Computed values

monoclinic AlAsTa [#5] | GGA-PBE | density of states within about 0.2 eV of the Fermi energy 0.482 states/eV per atom
monoclinic PtSe4Ti [#10], in the ZrPtSe4 lattice | PBE+D3(BJ) (remark: doubtful) | density of states within about 0.2 eV of the Fermi energy 0.258 states/eV per atom
L12 Rh3Ti | GGA-PBE | density of states within about 0.2 eV of the Fermi energy 0.868 states/eV per atom | ⟨vF⟩ 4.192 10⁵ m/s
sudovikovite (platinum diselenide) | DFT-LDA (remark: doubtful) | density of states within about 0.2 eV of the Fermi energy 0.246 states/eV per atom | ⟨vF⟩ 4.507 10⁵ m/s
cubic manganese monosilicide [#216] | PBE+D2 | density of states within about 0.2 eV of the Fermi energy 0.617 states/eV per atom | ⟨vF⟩ 4.828 10⁵ m/s | spin polarization ratio near the Fermi energy -13.48 % | largest atomic spin magnetic moment 2.728 μ_B; vs measured: MnSi (B20, P213): ordered moment 0.4 μB (for Mn, approximate, low-temperature helical phase)
Sr2Ti2Sb2OF2 [I4/mmm] | GGA-PBEsol | density of states within about 0.2 eV of the Fermi energy 0.403 states/eV per atom
tetragonal AsLuPb2S6 [#123] | GGA-PBEsol | density of states within about 0.2 eV of the Fermi energy 0.683 states/eV per atom
orthorhombic CHfN2Ti2 [#44], +1% uniaxial strain parallel to [100] | LDA (VWN) | density of states within about 0.2 eV of the Fermi energy 0.365 states/eV per atom
Sr2ZrRuO6 [C2/m], -1.6% uniaxial strain along [001] | WC | density of states within about 0.2 eV of the Fermi energy 0.268 states/eV per atom | spin polarization ratio near the Fermi energy -95.06 % | largest atomic spin magnetic moment 1.318 μ_B
monoclinic GeNi3PtSi3 [#6], under biaxial strain of +2.4% in the (010) plane, other dimensions fixed | DFT-LDA | density of states within about 0.2 eV of the Fermi energy 0.348 states/eV per atom
monoclinic TaW6 [#12], under biaxial strain of -3.6% in the (001) plane, other dimensions fixed | AM05 (remark: doubtful: the k-mesh, or the interpolation on it, may be too coarse) | density of states within about 0.2 eV of the Fermi energy 0.389 states/eV per atom
ZrWN2 [P-3m1] | r²SCAN | density of states within about 0.2 eV of the Fermi energy 0.280 states/eV per atom
Ta4NbC5 [R-3m], -3% uniaxial strain along [0001], other dimensions held | GGA-PBE | density of states within about 0.2 eV of the Fermi energy 0.348 states/eV per atom | E(ε) − E(0) 18.22 meV/atom | uniaxial stress (+ tensile, − compressive) -17.71 GPa
rhombohedral silver [#166] | GGA-PBEsol | density of states within about 0.2 eV of the Fermi energy 0.275 states/eV per atom | energy relative to the P63/mmc phase 1.60 meV/atom
rhombohedral Nb4Se3 [#166], in the Bi4Se3 lattice | GGA-PBE | density of states within about 0.2 eV of the Fermi energy 0.525 states/eV per atom
cubic nickel germanide [#221] | r²SCAN | density of states within about 0.2 eV of the Fermi energy 0.490 states/eV per atom | ⟨vF⟩ 6.674 10⁵ m/s